We ran r²SCAN on Pd5InAs [P4/mmm] and found that its incompressibility is 161 GPa.